First-principles data

According to PET-OMAD-S (machine-learned potential), HgInBiSe (R3m) has a shear modulus (VRH average) of 11.54 GPa, a VRH Young's modulus of 31.47 GPa, an elastic constant C11 of 57.11 GPa, an elastic constant C12 of 29.06 GPa, an elastic constant C13 of 27.01 GPa and an elastic constant C33 of 66.12 GPa.

At the MACE-MPA-0 (machine-learned potential) level, orthorhombic magnesium silicon arsenide (MgSiAs₂) (Pna2₁) shows a shear modulus (VRH average) of 23.51 GPa, a VRH Young's modulus of 63.03 GPa, a νH of 0.341, a polycrystalline P-wave velocity of 5.300 km s⁻¹, a shear sound speed (polycrystalline) of 2.607 km s⁻¹ and a θD from elastic constants of 301.0 K.

According to HSE06, rhombohedral AlFe₂La (R-3m) (remark: doubtful) has a shear modulus (VRH average) of 30.66 GPa, a VRH Young's modulus of 78.63 GPa, an elastic constant C11 of 143.0 GPa, an elastic constant C12 of 33.43 GPa, an elastic constant C13 of 28.33 GPa and an elastic constant C33 of 89.45 GPa.

At the SevenNet-l3i5 (machine-learned potential) level, tetragonal AuCs₅O₂Se (P4/mmm) shows a shear modulus (VRH average) of 5.88 GPa, a VRH Young's modulus of 16.03 GPa, an elastic constant C11 of 31.61 GPa, an elastic constant C12 of 8.55 GPa, an elastic constant C13 of 13.70 GPa and an elastic constant C33 of 46.26 GPa.

At the GAM level, rhombohedral Sr₂BaLi₃P₃ (R32) shows a shear modulus (VRH average) of 23.08 GPa, a VRH Young's modulus of 56.95 GPa, a max. Γ phonon freq. (computed cell) of 367.8 cm^-1, a νH of 0.234, a polycrystalline P-wave velocity of 4.510 km s⁻¹ and a shear sound speed (polycrystalline) of 2.657 km s⁻¹.

According to SevenNet-l3i5 (machine-learned potential), orthorhombic GaMg₂In₃Pd₆ (Cmmm) (remark: doubtful: it relaxed to a cell whose proportions differ from the given one's by over 8%) has a shear modulus (VRH average) of 15.64 GPa, a VRH Young's modulus of 44.95 GPa, a νH of 0.437, a polycrystalline P-wave velocity of 3.949 km s⁻¹, a shear sound speed (polycrystalline) of 1.318 km s⁻¹ and a θD from elastic constants of 173.9 K.

At the PBEsol level, In2Ga3Sb5 (Imm2) shows a shear modulus (VRH average) of 25.82 GPa, a VRH Young's modulus of 65.54 GPa, a νH of 0.269, a Vickers hardness HV from an empirical formula of 3.898 GPa, a polycrystalline P-wave velocity of 3.808 km s⁻¹ and a shear sound speed (polycrystalline) of 2.140 km s⁻¹.

According to PBEsol, orthorhombic HgCs₂Cl (Cmcm) has a shear modulus (VRH average) of 3.76 GPa, a VRH Young's modulus of 9.82 GPa, a νH of 0.306, a polycrystalline P-wave velocity of 1.709 km s⁻¹, a shear sound speed (polycrystalline) of 0.903 km s⁻¹ and a θD from elastic constants of 84.38 K.

According to PET-MAD-S 1.6 (machine-learned potential), trigonal InSrCsCl₆ (P312) has a shear modulus (VRH average) of 4.87 GPa, a VRH Young's modulus of 13.13 GPa, an elastic constant C11 of 25.58 GPa, an elastic constant C12 of 16.34 GPa, an elastic constant C13 of 10.05 GPa and an elastic constant C33 of 14.45 GPa.

According to PET-MAD-S 1.6 (machine-learned potential), tetragonal K₂RbFrOBr₂ (I4mm) has a shear modulus (VRH average) of 7.04 GPa, a VRH Young's modulus of 17.74 GPa, an elastic constant C11 of 27.27 GPa, an elastic constant C12 of 8.94 GPa, an elastic constant C13 of 5.85 GPa and an elastic constant C33 of 17.93 GPa.

At the PET-MAD-S 1.6 (machine-learned potential) level, CsTl2InBr4 (P2/m) shows a shear modulus (VRH average) of 5.97 GPa, a VRH Young's modulus of 16.01 GPa, a νH of 0.342, a polycrystalline P-wave velocity of 2.203 km s⁻¹, a shear sound speed (polycrystalline) of 1.081 km s⁻¹ and a θD from elastic constants of 105.9 K.

At the PET-OMat-S+D3(BJ) (machine-learned potential) level, rhombohedral HfNa₂I₆ (R-3) shows a shear modulus (VRH average) of 7.28 GPa, a VRH Young's modulus of 18.30 GPa, an elastic constant C11 of 25.64 GPa, an elastic constant C12 of 9.24 GPa, an elastic constant C13 of 6.24 GPa and an elastic constant C33 of 19.66 GPa.

According to SevenNet-l3i5 (machine-learned potential), cubic PtMoNb₂ (Fm-3m) has a shear modulus (VRH average) of 28.43 GPa, a VRH Young's modulus of 81.70 GPa, an elastic constant C11 of 225.9 GPa, an elastic constant C12 of 209.5 GPa, an elastic constant C44 of 60.84 GPa and a νH of 0.437.

At the PET-OMat-S (machine-learned potential) level, hexagonal Ti₄C₂SbTe (P-6m2) shows a shear modulus (VRH average) of 83.03 GPa, a VRH Young's modulus of 206.6 GPa, an elastic constant C11 of 241.2 GPa, an elastic constant C12 of 92.17 GPa, an elastic constant C13 of 78.21 GPa and an elastic constant C33 of 233.5 GPa.

According to SevenNet-l3i5 (machine-learned potential), hexagonal GaInSc₄C₂ (P-6m2) has a shear modulus (VRH average) of 46.16 GPa, a VRH Young's modulus of 117.2 GPa, an elastic constant C11 of 152.2 GPa, an elastic constant C12 of 54.19 GPa, an elastic constant C13 of 58.41 GPa and an elastic constant C33 of 120.9 GPa.

According to PET-MAD-S 1.6+D3(BJ) (machine-learned potential), monoclinic CdAgKS₂ (P2/c) has a shear modulus (VRH average) of 9.78 GPa, a VRH Young's modulus of 25.75 GPa, a max. Γ phonon freq. (computed cell) of 339.2 cm^-1, a νH of 0.317, a polycrystalline P-wave velocity of 2.942 km s⁻¹ and a shear sound speed (polycrystalline) of 1.524 km s⁻¹.

According to SevenNet-0 (machine-learned potential), monoclinic Bi₃AlIn₄Sb₂ (C2) has a shear modulus (VRH average) of 10.22 GPa, a VRH Young's modulus of 27.75 GPa, a max. Γ phonon freq. (computed cell) of 267.8 cm^-1, a mixing enthalpy with respect to I-4 In₄AlSb₅ and I-4 In₄AlBi₅ of 3.557 meV atom⁻¹, a νH of 0.358 and a polycrystalline P-wave velocity of 2.772 km s⁻¹.

According to PET-MAD-S 1.6 (machine-learned potential), SnGe4Se2Te3 (Cm) has a shear modulus (VRH average) of 20.07 GPa, a VRH Young's modulus of 48.71 GPa, a νH of 0.213, a polycrystalline P-wave velocity of 3.092 km s⁻¹, a shear sound speed (polycrystalline) of 1.866 km s⁻¹ and a θD from elastic constants of 203.8 K.

At the PBEsol level, tetragonal In₂CdGeAs₄ (I-42m) shows a shear modulus (VRH average) of 27.39 GPa, a VRH Young's modulus of 70.99 GPa, an elastic constant C11 of 83.35 GPa, an elastic constant C12 of 45.43 GPa, an elastic constant C13 of 46.42 GPa and an elastic constant C33 of 78.82 GPa.

According to PET-OMAD-S (machine-learned potential), tetragonal aluminium monoxycarbide (Al₂CO) (I-42d) has a shear modulus (VRH average) of 74.30 GPa, a VRH Young's modulus of 192.6 GPa, an elastic constant C11 of 195.7 GPa, an elastic constant C12 of 144.3 GPa, an elastic constant C13 of 121.6 GPa and an elastic constant C33 of 255.5 GPa.

According to PET-MAD-S 1.6 (machine-learned potential), RbK3I4Br2Cl2 (P1) has a shear modulus (VRH average) of 5.21 GPa, a VRH Young's modulus of 13.66 GPa, a max. Γ phonon freq. (computed cell) of 183.4 cm^-1, a νH of 0.310, a polycrystalline P-wave velocity of 2.423 km s⁻¹ and a shear sound speed (polycrystalline) of 1.272 km s⁻¹.

According to PET-OMat-S (machine-learned potential), orthorhombic GaHfSi (Imma) has a shear modulus (VRH average) of 20.98 GPa, a VRH Young's modulus of 59.26 GPa, a νH of 0.412, a polycrystalline P-wave velocity of 3.861 km s⁻¹, a shear sound speed (polycrystalline) of 1.494 km s⁻¹ and a θD from elastic constants of 199.1 K.

At the SevenNet-l3i5 (machine-learned potential) level, Mg4RhNi (P4/mmm) shows a shear modulus (VRH average) of 21.58 GPa, a VRH Young's modulus of 56.87 GPa, an elastic constant C11 of 90.18 GPa, an elastic constant C12 of 55.66 GPa, an elastic constant C13 of 49.54 GPa and an elastic constant C33 of 45.35 GPa.

According to MACE-MPA-0 (machine-learned potential), trigonal AlIn₂N₂Sb (P3m1) (remark: doubtful: the cell is unstable against strain in DFT) has a shear modulus (VRH average) of 18.79 GPa, a VRH Young's modulus of 49.89 GPa, an elastic constant C11 of 124.2 GPa, an elastic constant C12 of 66.22 GPa, an elastic constant C13 of 14.40 GPa and an elastic constant C33 of 55.21 GPa.

At the MACE-MPA-0+D3(BJ) (machine-learned potential) level, rhombohedral GaTlSSe (R3m) shows a shear modulus (VRH average) of 17.97 GPa, a VRH Young's modulus of 45.75 GPa, an elastic constant C11 of 69.85 GPa, an elastic constant C12 of 24.76 GPa, an elastic constant C13 of 14.97 GPa and an elastic constant C33 of 56.85 GPa.

According to PET-OMAD-S (machine-learned potential), triclinic W₂Y₂S₉ (P-1) has a shear modulus (VRH average) of 23.89 GPa, a VRH Young's modulus of 60.97 GPa, a νH of 0.276, a polycrystalline P-wave velocity of 3.913 km s⁻¹, a shear sound speed (polycrystalline) of 2.176 km s⁻¹ and a θD from elastic constants of 261.0 K.

At the PET-MAD-S 1.6 (machine-learned potential) level, Cd2Si2BiAs3 (C2) shows a shear modulus (VRH average) of 27.63 GPa, a VRH Young's modulus of 71.35 GPa, a νH of 0.291, a polycrystalline P-wave velocity of 4.061 km s⁻¹, a shear sound speed (polycrystalline) of 2.205 km s⁻¹ and a θD from elastic constants of 246.9 K.

According to PET-OMat-S (machine-learned potential), AgGaSn (Fmmm) has a shear modulus (VRH average) of 7.21 GPa, a VRH Young's modulus of 20.70 GPa, a νH of 0.435, a polycrystalline P-wave velocity of 2.890 km s⁻¹, a shear sound speed (polycrystalline) of 0.977 km s⁻¹ and a θD from elastic constants of 118.6 K.

At the PET-OMAD-S (machine-learned potential) level, rhombohedral Ir₃S₈ (R-3) shows a shear modulus (VRH average) of 82.54 GPa, a VRH Young's modulus of 197.4 GPa, an elastic constant C11 of 227.5 GPa, an elastic constant C12 of 56.73 GPa, an elastic constant C13 of 58.20 GPa and an elastic constant C33 of 178.7 GPa.

According to SevenNet-l3i5 (machine-learned potential), rhombohedral B₂NP (R3m) has a shear modulus (VRH average) of 115.8 GPa, a VRH Young's modulus of 287.4 GPa, an elastic constant C11 of 332.3 GPa, an elastic constant C12 of 202.8 GPa, an elastic constant C13 of 26.51 GPa and an elastic constant C33 of 487.4 GPa.

According to SevenNet-0 (machine-learned potential), orthorhombic Mg₂Sc₃TiC₂Sn₂ (Fmmm) has a shear modulus (VRH average) of 43.18 GPa, a VRH Young's modulus of 114.6 GPa, a max. Γ phonon freq. (computed cell) of 569.9 cm^-1, a mixing enthalpy with respect to P4/mmm MgSc₂CSn and P4/mmm MgTi₂CSn of 0.015 meV atom⁻¹, a νH of 0.327 and a polycrystalline P-wave velocity of 6.009 km s⁻¹.

At the PBEsol level, orthorhombic Ga₃In₃SbAs₅ (Pmm2) shows a shear modulus (VRH average) of 30.77 GPa, a VRH Young's modulus of 78.47 GPa, a νH of 0.275, a Vickers hardness HV from an empirical formula of 4.647 GPa, a polycrystalline P-wave velocity of 4.238 km s⁻¹ and a shear sound speed (polycrystalline) of 2.361 km s⁻¹.